Formula	System	Theory	Remark	Reaction energy from separated reactants to separated products [eV]
Si dangling bond (two Si and one O back bonds) near the interface of La-doped HfO2/SiO2/Si(001)	0.5 Å into the Si from interface 1, the upper (001) face of Si against SiO2, total charge 0, reaction: Si• + H2 → Si-H + H	r2SCAN+rVV10	one path at one site in one model; may include a change elsewhere in the stack; the same calculation in HSE06 missed its lab check	0.99
SiO2 layer on Si(001) (model no. 2)	Si dangling bond (backed by three Si, a model of the Pb1 centre) near the interface, 1.1 Å into the Si from interface 2, total charge 0, reaction: Si• + H2 → Si-H + H	HSE06	one path at one site in one model; this method missed its lab check	1.23
hollow-site C adatom dangling bond backed by three Si near the SiO2/4H-SiC interface on the polar faces (model 4)	0.5 Å into the amorphous SiO2 from interface 1, the Si face, (0001), of 4H-SiC against SiO2, total charge 0, reaction: C• + H2 → C-H + H	LC-ωPBE	one path at one site in one model; the same calculation in HSE06 missed its lab check	-0.20
a Ga dangling bond (backed by three N) near the interface of SiO2 on the polar faces of Al0.25Ga0.75N	0.6 Å into the Al0.25Ga0.75N from interface 1, the metal face, (0001), of Al0.25Ga0.75N against SiO2, total charge 0, reaction: Ga• + H2 → Ga-H + H	r2SCAN+rVV10	one path at one site in one model; not checked against measurements	1.26
As dangling bond (back-bonds to one As, one Ga and one In) near Al2O3 on In0.5Ga0.5As(001) with an As-terminated surface	1.4 Å into the In0.5Ga0.5As from interface 2, the lower As-terminated (001) face of In0.5Ga0.5As against Al2O3, total charge 0, reaction: As-H + HCl → As-Cl + H2	HISS	one path at one site in one model; not checked against measurements	0.46
dangling bond on a Ga atom back-bonded to two As and one O, near the interface between Al2O3 and GaAs(001) terminated by Ga	0.5 Å into the GaAs from interface 2, the lower cation-terminated (001) face of GaAs against Al2O3, total charge 0, reaction: Ga• + HCl → Ga-Cl + H	r2SCAN+rVV10	one path at one site in one model; an end point may not be fully relaxed; may include a change elsewhere in the stack; not checked against measurements	0.52
an N dangling bond (backed by three Ga) near the interface of Al2O3 on GaN(0001)	1.1 Å into the GaN from interface 2, the N face, (000-1), of GaN against Al2O3, total charge 0, reaction: N• + H2 → N-H + H	RPBE	one path at one site in one model; not checked against measurements	-0.02
N3≡Ga• dangling bond near the Si3N4/GaN polar-face interfaces	0.6 Å into the GaN from interface 1, the Ga face, (0001), of GaN against Si3N4, total charge 0, reaction: Ga-H + HF → Ga-F + H2	HSE06	one path at one site in one model; not checked against measurements	-0.86
a Ge dangling bond (backed by two Ge and one O) near the interface of Al2O3 on Ge(001)	0.9 Å into the Ge from interface 1, the upper (001) face of Ge against Al2O3, total charge 0, reaction: Ge• + H2 → Ge-H + H	HSE06	one path at one site in one model; not checked against measurements	1.43